We ran r²SCAN on TiWSn4 [F222] and found that its formation energy from the elements is 0.01 eV atom⁻¹.
When Li4InO2 [C2/m] is calculated with r²SCAN, the magnetic moment is 0.00 μB/atom.
We ran r²SCAN on ilmenite-type MgGeO3 [R-3] and found that its modulus of rigidity is 108 GPa and its Young's modulus is 271 GPa.
We ran r²SCAN on Co4Ir5Ni [#10] and found that its average volume per atom is 12.8 Å³ per atom.
We ran r²SCAN+U on CaCu3O12Tc3Ti [#148] and found that its bulk modulus B0 is 228 GPa.
We ran r²SCAN on In2O5Ta2 [#14] (without spin polarization) and found that its computed electronic band gap is 0.00 eV.
We ran r²SCAN on Co12P7Ti2 [#174] and found that its bulk modulus B0 is 232 GPa.
When Sb2SiTe5 [#1] is calculated with r²SCAN+rVV10, the average volume per atom is 32.1 Å³ per atom.
We ran r²SCAN+rVV10 on CoNi2Sb4Ti [#164] (remark: the magnetic order is undecided) and found that its largest local moment is 0.33 Bohr magnetons, its magnetization is 0.00 T, its magnitude of the spin polarisation P at the Fermi energy is 0.00 % and its magnetic energy difference ΔE = E_other − EFM (lowest-energy other order) is -2 meV per magnetic atom.
When AlO5RuV [#9] is calculated with r²SCAN+U, the ρ_calc is 5.59 g/cm^3 and the energy above the lowest-energy combination of other phases is 53 meV/atom.
We ran PET-MAD, harmonic, on a structure that the potential relaxed and DFT didn't on As4La3 [#2] and found that its frequency of the softest zone-centre optic mode with a machine-learning interatomic potential (negative when imaginary) is 13 cm⁻¹, its highest Γ-point phonon frequency without LO-TO splitting (machine-learning potential) is 270 cm⁻¹, its minimum phonon frequency over cell-doubling q-points with a machine-learned interatomic potential (negative values denote imaginary frequencies) is -26 cm⁻¹, its most negative phonon frequency (MLIP, 0 if no imaginary modes) is -26 cm⁻¹ and its maximum phonon frequency (machine-learning potential) is 271 cm⁻¹.
When anti-Th3P4-type La4Sb3 is calculated with r²SCAN+rVV10, the ρ_calc is 6.75 g/cm^3, the energy above the lowest-energy combination of other phases is -1 meV/atom, the atomization energy per atom is 4.93 eV atom⁻¹ and the N(EF) is 1.14 per eV per atom.